DFT results

* ScHfBi (No. 139): r²SCAN Fermi-level DOS including spin-orbit effects 0.96 per eV per atom
* Ta2CoAs (No. 11): r²SCAN Fermi-level DOS including spin-orbit effects 0.46 per eV per atom
* SrMg2PtSn (No. 107): r²SCAN Fermi-level DOS including spin-orbit effects 0.51 per eV per atom
* NbIr2Zn (No. 139): r²SCAN Fermi-level DOS including spin-orbit effects 0.33 per eV per atom, atomization energy per atom with SOC 5.71 eV/atom
* MgCu2Au8 (No. 12): r²SCAN Fermi-level DOS including spin-orbit effects 0.29 per eV per atom
* La2Ir5P2 (No. 123): r²SCAN Fermi-level DOS including spin-orbit effects 0.31 per eV per atom, atomization energy per atom with SOC 5.96 eV/atom
* Hf4CoGa (No. 97): r²SCAN Fermi-level DOS including spin-orbit effects 0.77 per eV per atom
* YZrSb2 (R-3m): r2SCAN+rVV10 Fermi-level DOS including spin-orbit effects 0.56 per eV per atom
* Cr2CoIr5 (No. 38): r²SCAN Fermi-level DOS including spin-orbit effects 0.76 per eV per atom, atomization energy per atom with SOC 5.61 eV/atom
* ScCoPt2 (No. 123): r²SCAN Fermi-level DOS including spin-orbit effects 0.33 per eV per atom, atomization energy per atom with SOC 5.56 eV/atom
* Ta4CoP (I422): r²SCAN Fermi-level DOS including spin-orbit effects 0.34 per eV per atom, atomization energy per atom with SOC 6.94 eV/atom
* Ta4CrSi3 (No. 140): r²SCAN Fermi-level DOS including spin-orbit effects 0.41 per eV per atom, atomization energy per atom with SOC 6.50 eV/atom